Y6RuGa2 (No. 157), neutral V_Y (12-fold site), supercell size: 27 atoms | HSEsol (remark: doubtful: the average over energy may be far from the value at the Fermi level itself, and can even change the other way) | D(E) averaged from about 0.4 eV below to about 0.4 eV above EF 0.746 states/eV per atom
Rh3Co7 (P-6m2), Ni substituting for Rh (site 1 of 2), 16.7% Ni | optB88-vdW | D(E) averaged from about 0.4 eV below to about 0.4 eV above EF 1.207 states/eV per atom | spin polarisation in the vicinity of the Fermi level -19.56 % | net spin magnetization integrated over the cell 26.47 μ_B | largest on-site spin moment 1.705 μ_B
Cr3Ge (Pm-3n), Mn substituting for Ge, 1 in 8 | BEEF-vdW | D(E) averaged from about 0.4 eV below to about 0.4 eV above EF 0.856 states/eV per atom | spin polarisation in the vicinity of the Fermi level 2.63 % | largest on-site spin moment 1.930 μ_B
LiCu3MnSe4 (No. 215), Cr_Mn, 1 out of 4 | DFT-r2SCAN | D(E) averaged from about 0.4 eV below to about 0.4 eV above EF 0.468 states/eV per atom | spin polarisation in the vicinity of the Fermi level 59.52 % | net spin magnetization integrated over the cell 11 μ_B | largest on-site spin moment 3.818 μ_B
Sc4Sb3Se (No. 65), neutral H_i, supercell size: 32 atoms | DFT-HSE06 | D(E) averaged from about 0.4 eV below to about 0.4 eV above EF 0.230 states/eV per atom
SrPdIn (No. 157), neutral V_In, supercell size: 27 atoms | DFT-r2SCAN | D(E) averaged from about 0.4 eV below to about 0.4 eV above EF 0.508 states/eV per atom
Zr2VCo3 (No. 166) | WC | D(E) averaged from about 0.4 eV below to about 0.4 eV above EF 1.050 states/eV per atom
LaYAsSb (No. 160) | DFT-r2SCAN | D(E) averaged from about 0.4 eV below to about 0.4 eV above EF 0.116 states/eV per atom
Zr3PdZn2 (No. 123), neutral V_Pd, supercell size: 24 atoms | DFT (LDA) | D(E) averaged from about 0.4 eV below to about 0.4 eV above EF 0.838 states/eV per atom
AmO2 (Fm-3m), P substituting for O, 1 in 16 | DFT-r2SCAN (remark: doubtful) | D(E) averaged from about 0.4 eV below to about 0.4 eV above EF 0.667 states/eV per atom | spin polarisation in the vicinity of the Fermi level 96.34 %
L12 NbRh3, Al_Rh, doped with 4.17% aluminum | DFT-PBEsol | D(E) averaged from about 0.4 eV below to about 0.4 eV above EF 0.596 states/eV per atom
YNi2Al3 (No. 191), neutral V_Y (6-fold site), supercell size: 36 atoms | DFT-r2SCAN | D(E) averaged from about 0.4 eV below to about 0.4 eV above EF 0.425 states/eV per atom